DFT results

At the r2SCAN and HSE06 level, SrAg2ZnF8 (space group P-1) shows a centre of the most intense infrared absorption band of 376 cm⁻¹, a band strength A of the most intense IR absorption of 647 km/mol, an infrared intensity sum of 2725 km/mol and a maximum polar-mode LO frequency ωLO of 519 cm⁻¹. At the r2SCAN+rVV10 and r2SCAN level, C6H4Cu2N4S2 (space group P21/c) shows a centre of the most intense infrared absorption band of 2139 cm⁻¹, a band strength A of the most intense IR absorption of 878 km/mol, an infrared intensity sum of 1670 km/mol and a maximum polar-mode LO frequency ωLO of 3180 cm⁻¹. At the r²SCAN level, Sr2Ti3O8 (space group C2/m) shows a centre of the most intense infrared absorption band of 186 cm⁻¹, a band strength A of the most intense IR absorption of 3021 km/mol, an infrared intensity sum of 16533 km/mol and a maximum polar-mode LO frequency ωLO of 744 cm⁻¹. According to r²SCAN, Zn3Mo2O9 (space group P21/m) has a centre of the most intense infrared absorption band of 875 cm⁻¹, a band strength A of the most intense IR absorption of 1322 km/mol, an infrared intensity sum of 8947 km/mol and a maximum polar-mode LO frequency ωLO of 1005 cm⁻¹. At the r²SCAN level, LiNbO3-type ZnTiO3 (space group R3c) shows a centre of the most intense infrared absorption band of 342 cm⁻¹, a band strength A of the most intense IR absorption of 2235 km/mol, an infrared intensity sum of 7079 km/mol and a maximum polar-mode LO frequency ωLO of 790 cm⁻¹. According to r2SCAN+U and HSE06, ScCrV2O6 (space group P1) has a centre of the most intense infrared absorption band of 479 cm⁻¹, a band strength A of the most intense IR absorption of 1645 km/mol, an infrared intensity sum of 10323 km/mol and a maximum polar-mode LO frequency ωLO of 756 cm⁻¹. According to r²SCAN, CaZnO2 (space group P3121) has a centre of the most intense infrared absorption band of 340 cm⁻¹, a band strength A of the most intense IR absorption of 670 km/mol, an infrared intensity sum of 2259 km/mol and a maximum polar-mode LO frequency ωLO of 631 cm⁻¹. At the r²SCAN level, gamma′-vanadia (space group Pnma) shows a centre of the most intense infrared absorption band of 730 cm⁻¹, a band strength A of the most intense IR absorption of 2967 km/mol, an infrared intensity sum of 14457 km/mol and a maximum polar-mode LO frequency ωLO of 1079 cm⁻¹. At the r2SCAN and HSE06 level, Na6CoSe4 (space group P63mc) shows a centre of the most intense infrared absorption band of 132 cm⁻¹, a band strength A of the most intense IR absorption of 424 km/mol, an infrared intensity sum of 1554 km/mol and a maximum polar-mode LO frequency ωLO of 249 cm⁻¹. According to r2SCAN+rVV10 and r2SCAN, Ba2SrB2S6 (space group C2/m) has a centre of the most intense infrared absorption band of 840 cm⁻¹, a band strength A of the most intense IR absorption of 2112 km/mol, an infrared intensity sum of 5562 km/mol and a maximum polar-mode LO frequency ωLO of 888 cm⁻¹. According to r²SCAN, La(CO3)F (lanthanum fluorocarbonate) (space group P-62m) has a centre of the most intense infrared absorption band of 1466 cm⁻¹, a band strength A of the most intense IR absorption of 1923 km/mol, an infrared intensity sum of 4486 km/mol and a maximum polar-mode LO frequency ωLO of 1596 cm⁻¹. At the r2SCAN+rVV10 and r2SCAN level, alpha-Bi2O2(SeO3) (space group Aem2) shows a centre of the most intense infrared absorption band of 649 cm⁻¹, a band strength A of the most intense IR absorption of 1138 km/mol, an infrared intensity sum of 7158 km/mol and a maximum polar-mode LO frequency ωLO of 820 cm⁻¹. At the r²SCAN level, Y2O2(CN2) (yttrium dioxymonocyanamide) (space group P-3m1) shows a centre of the most intense infrared absorption band of 2135 cm⁻¹, a band strength A of the most intense IR absorption of 3475 km/mol, an infrared intensity sum of 7629 km/mol and a maximum polar-mode LO frequency ωLO of 2229 cm⁻¹. According to r2SCAN+rVV10 and r2SCAN, BaTbAgTe3 (space group Cmcm) has a centre of the most intense infrared absorption band of 101 cm⁻¹, a band strength A of the most intense IR absorption of 312 km/mol, an infrared intensity sum of 939 km/mol and a maximum polar-mode LO frequency ωLO of 157 cm⁻¹. According to r2SCAN+rVV10 and r2SCAN, Cu2SiTe3 (space group Cc) has a centre of the most intense infrared absorption band of 272 cm⁻¹, a band strength A of the most intense IR absorption of 261 km/mol, an infrared intensity sum of 784 km/mol and a maximum polar-mode LO frequency ωLO of 366 cm⁻¹. According to r2SCAN+rVV10 and r2SCAN, K2SeBr6 (potassium hexabromoselenate) (space group P4/mnc) has a centre of the most intense infrared absorption band of 216 cm⁻¹, a band strength A of the most intense IR absorption of 757 km/mol, an infrared intensity sum of 1396 km/mol and a maximum polar-mode LO frequency ωLO of 252 cm⁻¹. At the r²SCAN level, Rb3BiO3 (space group P213) shows a centre of the most intense infrared absorption band of 529 cm⁻¹, a band strength A of the most intense IR absorption of 996 km/mol, an infrared intensity sum of 2274 km/mol and a maximum polar-mode LO frequency ωLO of 609 cm⁻¹. According to r²SCAN, Zn2GeSiN4 (space group I-42m) has a centre of the most intense infrared absorption band of 755 cm⁻¹, a band strength A of the most intense IR absorption of 2600 km/mol, an infrared intensity sum of 7350 km/mol and a maximum polar-mode LO frequency ωLO of 882 cm⁻¹. At the r2SCAN+rVV10 and HSE06 level, C22H24CuN4O4 (space group P-1) shows a centre of the most intense infrared absorption band of 3105 cm⁻¹, a band strength A of the most intense IR absorption of 5312 km/mol, an infrared intensity sum of 11902 km/mol and a maximum polar-mode LO frequency ωLO of 3252 cm⁻¹. According to r2SCAN+rVV10 and r2SCAN, BaGa2Te2Se2 (space group Cccm) has a centre of the most intense infrared absorption band of 202 cm⁻¹, a band strength A of the most intense IR absorption of 576 km/mol, an infrared intensity sum of 1297 km/mol and a maximum polar-mode LO frequency ωLO of 259 cm⁻¹. At the r2SCAN+U and HSE06 level, Ca2V(HPO4)2(PO4)·H2O (space group C2/c) shows a centre of the most intense infrared absorption band of 3342 cm⁻¹, a band strength A of the most intense IR absorption of 2346 km/mol, an infrared intensity sum of 20212 km/mol and a maximum polar-mode LO frequency ωLO of 3617 cm⁻¹. According to r²SCAN, monazite praseodymium orthophosphate has a centre of the most intense infrared absorption band of 1026 cm⁻¹, a band strength A of the most intense IR absorption of 865 km/mol, an infrared intensity sum of 4588 km/mol and a maximum polar-mode LO frequency ωLO of 1172 cm⁻¹. According to r2SCAN+rVV10 and r2SCAN, Ba3Te2S (space group P-3m1) has a centre of the most intense infrared absorption band of 145 cm⁻¹, a band strength A of the most intense IR absorption of 543 km/mol, an infrared intensity sum of 1387 km/mol and a maximum polar-mode LO frequency ωLO of 216 cm⁻¹. According to r2SCAN+rVV10 and r2SCAN, K2SmP2S7 (space group C2) has a centre of the most intense infrared absorption band of 581 cm⁻¹, a band strength A of the most intense IR absorption of 638 km/mol, an infrared intensity sum of 3311 km/mol and a maximum polar-mode LO frequency ωLO of 648 cm⁻¹.